First-principles data

Formula & Space group & Theory & Average volume per atom [Å^3/atom] \\
\hline
LaCuIn3 & I4mm, tetragonal & r2SCAN meta-GGA & 24.0 \\
Cd2SnSe4 & I-4, tetragonal & PET-OMAD-S (machine-learned potential) & 27.7 \\